GGA-PBEsol gives V<sub>Cr</sub>[0] in trigonal Mo<sub>3</sub>CrN<sub>4</sub> [P-3m1] (32-atom cell) a mean outward shift of the defect site's first shell of neighbours of 0.044 Å and a largest shift of a host atom of 0.083 Å.
GGA-PBE gives a neutral Zn vacancy in MgZnO2 [R-3m] (28-atom cell) a mean outward shift of the defect site's first shell of neighbours of 0.140 Å and a largest shift of a host atom of 0.144 Å.
r²SCAN predicts that V<sub>O</sub>[0] (4-fold site) in orthorhombic Pt<sub>3</sub>ZnO<sub>6</sub> [Cmmm] (30-atom cell) has a mean outward shift of the defect site's first shell of neighbours of 0.017 Å and a largest shift of a host atom of 0.203 Å.
GGA-PBE gives a neutral Cu vacancy in Cu2FeGeS4 [I-42m] (32-atom cell) (remark: not the ground state) a mean outward shift of the defect site's first shell of neighbours of -0.036 Å and a largest shift of a host atom of 0.070 Å.
GGA-PBEsol gives a neutral O vacancy (site 1 of 7) in Mg4Zn3O7 [Cm] (28-atom cell) a mean outward shift of the defect site's first shell of neighbours of -0.090 Å and a largest shift of a host atom of 0.439 Å.
GGA-PBEsol predicts that Ga<sub>Al</sub>[0] (site 4 of 4) in rhombohedral ordered Ga<sub>0.2</sub>Al<sub>0.8</sub>N [R3m] (40-atom cell) has a mean outward shift of the defect site's first shell of neighbours of 0.045 Å and a largest shift of a host atom of 0.051 Å.
PBE+D3(BJ) predicts that V<sub>Se</sub>[0] (site 1 of 3) in nevskite (bismuth monoselenide) (36-atom cell) has a mean outward shift of the defect site's first shell of neighbours of -0.253 Å and a largest shift of a host atom of 0.254 Å.
PBE+D3(BJ) gives V<sub>Se</sub>[0] (site 6 of 6) in triclinic ordered In<sub>0.25</sub>Ga<sub>0.75</sub>Te<sub>0.25</sub>Se<sub>0.75</sub> [P1] (32-atom cell) a mean outward shift of the defect site's first shell of neighbours of -0.289 Å and a largest shift of a host atom of 0.314 Å.
GGA-PBE gives a neutral S vacancy (site 1 of 6) in MgZn2S3 [Cm] (36-atom cell) a mean outward shift of the defect site's first shell of neighbours of -0.103 Å and a largest shift of a host atom of 0.835 Å.
GGA-PBEsol gives V<sub>Sn</sub>[0] in trigonal ordered Sn<sub>0.2</sub>Si<sub>0.8</sub>C [P3m1] (40-atom cell) a mean outward shift of the defect site's first shell of neighbours of -0.033 Å and a largest shift of a host atom of 0.167 Å.
GGA-PBE predicts that Sb<sub>Sn</sub>[0] in orthorhombic Ag<sub>4</sub>In<sub>2</sub>SnSb [Pmm2] (32-atom cell) has a mean outward shift of the defect site's first shell of neighbours of -0.006 Å and a largest shift of a host atom of 0.109 Å.
GGA-PBE gives a neutral Sn vacancy (site 1 of 3) in Sn3Ge3N8 [Pm] (28-atom cell) a mean outward shift of the defect site's first shell of neighbours of 0.047 Å and a largest shift of a host atom of 0.435 Å.
GGA-PBE predicts that a neutral N vacancy (site 1 of 4) in HfTiN2 [P2/m] (24-atom cell) has a mean outward shift of the defect site's first shell of neighbours of 0.069 Å and a largest shift of a host atom of 0.151 Å.
GGA-PBE predicts that V<sub>Si</sub>[0] (next to 5 Ge and 5 W) in monoclinic W<sub>2</sub>MoGe<sub>2</sub>Si<sub>4</sub> [Cm] (27-atom cell) has a mean outward shift of the defect site's first shell of neighbours of -0.030 Å and a largest shift of a host atom of 0.188 Å.
GGA-PBEsol gives a neutral Si vacancy (site 2 of 4) in ZrTiPd2Si4 [Pm] (32-atom cell) a mean outward shift of the defect site's first shell of neighbours of -0.071 Å and a largest shift of a host atom of 0.464 Å.
GGA-PBE gives Sn<sub>I</sub>[0] in monoclinic Sn<sub>6</sub>As<sub>3</sub>I<sub>2</sub>Cl [C2/m] (36-atom cell) a mean outward shift of the defect site's first shell of neighbours of -0.195 Å and a largest shift of a host atom of 0.502 Å.
GGA-PBE gives a neutral P vacancy in cristobalite-type BPO4 [I-4] (30-atom cell) a mean outward shift of the defect site's first shell of neighbours of -0.236 Å and a largest shift of a host atom of 0.867 Å.
GGA-PBEsol predicts that V<sub>O</sub>[0] (site 6 of 6) in triclinic GaAlO<sub>3</sub> [P1] (30-atom cell) has a mean outward shift of the defect site's first shell of neighbours of -0.058 Å and a largest shift of a host atom of 0.422 Å.
r²SCAN predicts that N<sub>C</sub>[0] in rhombohedral ZrNbCN [R3m] (28-atom cell) has a mean outward shift of the defect site's first shell of neighbours of 0.028 Å and a largest shift of a host atom of 0.054 Å.
GGA-PBEsol predicts that V<sub>Zn</sub>[0] (site 3 of 4) in trigonal CdZn<sub>2</sub>O<sub>3</sub> [P3m1] (36-atom cell) has a mean outward shift of the defect site's first shell of neighbours of 0.269 Å and a largest shift of a host atom of 0.302 Å.
GGA-PBEsol gives V<sub>N</sub>[0] (site 5 of 6) in monoclinic InAl<sub>5</sub>N<sub>6</sub> [Cm] (24-atom cell) a mean outward shift of the defect site's first shell of neighbours of -0.018 Å and a largest shift of a host atom of 0.088 Å.
GGA-PBE predicts that a neutral Mn vacancy in MnFe7N2 [P4/mmm] (40-atom cell) has a mean outward shift of the defect site's first shell of neighbours of -0.009 Å and a largest shift of a host atom of 0.022 Å.
r²SCAN gives Si<sub>Ge</sub>[0] (site 2 of 2) in monoclinic ordered Ge<sub>0.75</sub>Si<sub>0.25</sub>O<sub>2</sub> [P2/m] (48-atom cell) a mean outward shift of the defect site's first shell of neighbours of -0.073 Å and a largest shift of a host atom of 0.083 Å.
r²SCAN gives V<sub>W</sub>[0] in omega-tungsten diboride (48-atom cell) a mean outward shift of the defect site's first shell of neighbours of -0.050 Å and a largest shift of a host atom of 0.102 Å.